formula & symmetry & case & theory & remark & electron affinity [eV] \\
\hline
trisilicon tetranitride (Si$_{3}$N$_{4}$) & - & (0001) thin film, about 7 Å thick, with P for the outermost N & PBE & - & 4.49 \\
La$_{4}$S$_{5}$O & Cm & (010) face, 8.6 Å film & PBE & - & 2.07 \\
LaSO & Cmce & (110) surface, 5.4 Å film & PBE0@PBE & - & 1.02 \\
geikielite (MgTiO3) & R-3 & (0001) surface, 18.5 Å film & PBEsol & - & 2.36 \\
lanthanum silver fluoride (LaAgF$_{4}$) & R-3m & (11-20) face, 6.2 Å film & HSE06@PBE & - & 2.37 \\
ordered PdTe$_{0.5}$Se$_{1.5}$ & - & 2D sheet & HSE06 & doubtful: the step to a band edge, which was taken from another method's bands, may not hold here & 3.86 \\
magnesium tetrahydroaluminate (MgAl$_{2}$H$_{8}$) & - & neutral aluminum monovacancy in a sheet, 44-atom cell & r2SCAN & doubtful & 4.08 \\
PbSi$_{5}$C$_{6}$ & P31m & (10-10) face, 4.8 Å film & PBE & - & 5.24 \\
ordered PbSe$_{0.5}$Te$_{0.5}$ & R-3m & (11-20) face, 4.5 Å film & HSEsol & - & 3.43 \\
Zr2SSe3 & Cm & sheet, 3 layers & PBE0@PBE & - & 4.50 \\
lithium gallium sulfide (LiGaS$_{2}$) & P-3m1 & (10-10) face, 9.2 Å film & PBEsol & - & 4.76 \\
Sn2GeZnO4 & Pm & sheet, 2 layers & HSE06@PBE & doubtful & 2.60 \\